## hexagonal InGaO₃ [P6₃/mmc], neutral missing gallium atom (VGa), 30-atom cell, μ_i = μ_i(pure element)
PBE+D3(BJ) results
remark: doubtful: it includes the strain energy of another functional's geometry
E_f: 9.42 eV